Q: What does PET-OMat-S+D3(BJ) (machine-learned potential) give for Ga2TeS in P63mc, no. 186 (at 3 GPa)?
A: The volume is 24 Å³/atom.

Task: estimate the r2SCAN result for Sc2InAlN4 in Pm, no. 6.
Answer: lowest optical phonon at the zone centre (negative if imaginary) 118.6 cm⁻¹, mean electronic relative permittivity 5.880 and long-wavelength refractive index (mean over directions) 2.425

Q: What does r2SCAN give for NaBaTa2O6 in P4/mmm, no. 123?
A: The resistivity at 300 K is 14 μΩ cm.

Q: What does HSE06 give for CaZnHf2O6 in Imm2, no. 44?
A: The electron effective mass is 0.45 m_e.

Task: estimate the MACE-MPA-0 (machine-learned potential) result for Zr3VCo2 in Fmm2, no. 42.
Answer: formation energy -0.2 eV/atom

Task: estimate the HSE06 result for BaCu2Al in R-3m (+2.25% uniaxial strain along [0001], other dimensions held).
Answer: density of states within about 0.2 eV of the Fermi level 0.445 states/eV per atom, mean Fermi velocity 6.659 10⁵ m/s, energy relative to the unstrained cell 3.044 meV/atom and uniaxial stress, positive in tension 1.867 GPa

Task: estimate the HSE06 result for Mo6B2Ge in P312, no. 149.
Answer: volume 15 Å³/atom

Task: estimate the PBEsol result for KCuAgBiCl6 in R3, no. 146.
Answer: shear modulus (Hill average) 3.98 GPa, Young's modulus (Hill average) 10.87 GPa, highest zone-centre vibration of the computed cell 266.0 cm⁻¹, Poisson's ratio (Hill average) 0.366, longitudinal speed of sound in a polycrystal 2.274 km/s and transverse speed of sound in a polycrystal 1.046 km/s

Q: What does LDA give for HfIn3N4 in Pm-3m (+1.6% biaxial strain in the (110) plane)?
A: The density of states within about 0.2 eV of the Fermi level is 0.266 states/eV per atom.

Q: What does HSE06 give for HfZrTa2N4 in Pmm2?
A: The density of states within about 0.2 eV of the Fermi level is 0.215 states/eV per atom.

Q: What does PBEsol give for LuSc3Hf2C4 in C2?
A: The longitudinal speed of sound in a polycrystal is 5.863 km/s, the transverse speed of sound in a polycrystal is 3.552 km/s and the elastic Debye temperature is 471.1 K.

Q: What does r2SCAN+D3(BJ) give for BeZnI3Br in P1, no. 1?
A: The volume is 35 Å³/atom.

Task: estimate the MACE-MPA-0 (machine-learned potential) result for Ru2Ga3 in I4/mmm, no. 139.
Answer: shear modulus (Hill average) 72.31 GPa, Young's modulus (Hill average) 190.7 GPa, elastic constant C11 270.1 GPa, elastic constant C12 136.8 GPa, elastic constant C13 119.1 GPa and elastic constant C33 285.3 GPa

Task: estimate the MACE-MPA-0 (machine-learned potential) result for In2BiSbS6 in Pmn21 (+1.5% biaxial strain in the (100) plane) (remark: without LO-TO splitting).
Answer: highest zone-center phonon 331 cm-1

Q: What does PBEsol give for Al7P2AsSb4 in R3m, no. 160?
A: The formation energy is -0.2 eV/atom.

Q: What does rigid-ion Morse (force field) give for SnSiO4 in I-4, no. 82 (+3% biaxial strain in the (001) plane) (remark: doubtful)?
A: The volume is 23 Å³/atom.